Simulation summary

With DFT-PBEsol, we obtain for TiBiLaScO$_6$ in R3, #146 a mass density of 7.126 g/cc, an avg. NN distance r$_{NN}$ of 2.076 Å, a unit-cell parameter a of 5.723 Å, a lattice parameter c of 13.23 Å and a mean distance d$_{avg}$ of the 6 nearest atoms from the Ti site of 1.995 Å.

With DFT-PBEsol, we obtain for Ni$_3$Pt$_3$As$_2$ in P$\bar{4}$m2, #115 a mass density of 14.10 g/cc, an avg. NN distance r$_{NN}$ of 2.565 Å, a unit-cell parameter a of 3.720 Å, a lattice parameter c of 7.754 Å and a mean distance d$_{avg}$ of the 12 nearest atoms from the As site of 2.670 Å.

With DFT-PBE, we obtain for lanthanum aluminium oxide in I4/mcm, #140 a mass density of 6.381 g/cc, an avg. NN distance r$_{NN}$ of 2.042 Å, a unit-cell parameter a of 5.387 Å, a lattice parameter c of 7.672 Å and a minimum nearest-neighbour distance for Al of 1.918 Å. In experiments on LaAlO3 (rhombohedral perovskite, R-3c), the density is 6.51 g/cm³.

Calculations on Sc$_2$CsP$_2$ in I4/mmm, #139 with DFT-PBEsol yield a mass density of 3.213 g/cc, an avg. NN distance r$_{NN}$ of 2.856 Å, a unit-cell parameter a of 4.583 Å, a lattice parameter c of 14.01 Å and a mean distance d$_{avg}$ of the 4 nearest atoms from the Sc site of 2.572 Å.

With PBE+D3(BJ), we obtain for Zn$_5$CdS$_6$ in Amm2, #38 a mass density of 3.826 g/cc, an avg. NN distance r$_{NN}$ of 2.247 Å, a unit-cell parameter a of 6.842 Å, a lattice parameter b of 3.879 Å, a lattice parameter c of 20.66 Å and a mean first-shell distance at the S site of 2.254 Å.

With DFT-PBEsol, we obtain for tetragonal barium metatitanate a mass density of 6.072 g/cc, an avg. NN distance r$_{NN}$ of 2.086 Å, a unit-cell parameter a of 3.962 Å, a lattice parameter c of 4.062 Å and a mean distance d$_{avg}$ of the 8 nearest atoms from the Ba site of 2.794 Å. As measured, it has a density of 6.02 g/cm³ (tetragonal, calculated from crystal structure) and a = 3.995, c = 4.034 Å (tetragonal, 298 K).

Calculations on Bi$_2$Ga$_3$Au$_3$ in Pmm2, #25 with DFT-PBE yield a mass density of 10.12 g/cc, an avg. NN distance r$_{NN}$ of 2.673 Å, a unit-cell parameter a of 4.661 Å, a lattice parameter b of 8.232 Å, a lattice parameter c of 5.211 Å and a mean first-shell distance at the Bi site of 3.104 Å.

Calculations on Hf$_7$Ba$_2$Se$_{16}$ in R$\bar{3}$, #148 with DFT-PBEsol yield a mass density of 7.288 g/cc, an avg. NN distance r$_{NN}$ of 2.694 Å, a unit-cell parameter a of 8.217 Å, a lattice parameter c of 32.59 Å and a mean first-shell distance at the Se site of 2.984 Å.

With DFT-PBEsol, we obtain for ordered Sc$_{0.6}$Al$_{0.4}$N in Immm, #71 a mass density of 4.272 g/cc, an avg. NN distance r$_{NN}$ of 2.104 Å, a unit-cell parameter a of 3.032 Å, a lattice parameter b of 4.383 Å, a lattice parameter c of 15.14 Å and a mean distance d$_{avg}$ of the 6 nearest atoms from the Al site of 2.106 Å.

With DFT (LDA), we obtain for rocksalt indium(II) telluride (biaxial ε$_∥$ = -0.5%, (001) plane) a mass density of 7.222 g/cc, an avg. NN distance r$_{NN}$ of 3.024 Å, a minimum first-shell coordination distance d$_{min}$ of Te of 3.024 Å, a first-shell Te bond distance (max.) of 3.048 Å and a relative change in the (001) interplanar spacing of 0.297 %. As measured, unstrained InTe (tetragonal, I4/mcm) has a density of 6.29 g/cm³.

With DFT-PBE, we obtain for ordered PbHf$_{0.5}$Ti$_{0.5}$O$_3$ in P4mm, #99 a mass density of 8.853 g/cc, an avg. NN distance r$_{NN}$ of 2.078 Å, a unit-cell parameter a of 4.029 Å and a mean distance d$_{avg}$ of the 5 nearest atoms from the Hf site of 2.039 Å.

Calculations on Lu$_2$CuNaO$_4$ in I$\bar{4}$m2, #119 with DFT-PBEsol yield a mass density of 8.477 g/cc, an avg. NN distance r$_{NN}$ of 2.201 Å, a unit-cell parameter a of 4.363 Å and a mean distance d$_{avg}$ of the 4 nearest atoms from the Cu site of 2.205 Å.

With DFT-PBE, we obtain for CuMgO8W2 in P2 a mass density of 7.169 g/cc, an avg. NN distance r$_{NN}$ of 1.884 Å, a unit-cell parameter a of 4.715 Å, a lattice parameter b of 5.799 Å, a lattice parameter c of 4.946 Å and a cell angle beta (conventional cell) of 91.47 deg.

With DFT-PBEsol, we obtain for HfOSe in F$\bar{4}$3m, #216 a mass density of 8.913 g/cc, an avg. NN distance r$_{NN}$ of 2.548 Å, a unit-cell parameter a of 5.885 Å and a mean distance d$_{avg}$ of the 8 nearest atoms from the Hf site of 2.548 Å.

Calculations on CuAgInGaO4 in P3m1 with DFT-PBE yield a mass density of 6.529 g/cc, an avg. NN distance r$_{NN}$ of 2.012 Å, a unit-cell parameter a of 3.184 Å, a lattice parameter c of 12.16 Å and a mean distance d$_{avg}$ of the 2 nearest atoms from the Ag site of 2.111 Å.

With DFT-PBE, we obtain for manganomanganic oxide in F$\bar{4}$3m, #216 a mass density of 4.869 g/cc, an avg. NN distance r$_{NN}$ of 2.025 Å, a unit-cell parameter a of 8.547 Å and a mean first-shell distance at the Mn site of 2.037 Å. In experiments on Mn3O4 (hausmannite, I41/amd), the density is 4.84 g/cm³ (given as specific gravity).